Compound & System & Theory & Remark & Net Bader charge on the adsorbate [e] & Vacuum level shift on adsorption [eV] \\
\hline
MgCp2 adsorbed on bare monoclinic HfO2(-111) & undissociated, 0.76 molecules/nm² & r2SCAN+rVV10 & partly dissociated, with a bond stretched by over 18% & 0.33 & -0.23 \\